DFT results

[DFT-r2SCAN] In₂Cu₈S₉ (P3̄m1): V/N = 18.8 Å3/atom
[DFT-HSE06] Ba₅Te₃F₄ (P4/mmm): computed lowest direct bandgap = 2.41 eV
[DFT-r2SCAN] PtRhV (Cmcm): D_calc = 13.92 g/cm^3, energy relative to competing phases = 14 meV per atom, cohesive energy (E_coh) = 5.80 eV/atom, DOS(EF) = 0.76 per eV per atom
[DFT-r2SCAN] CuMn₂RbAs₂ (P4/nmm): magnetic moment = 0.00 μB per atom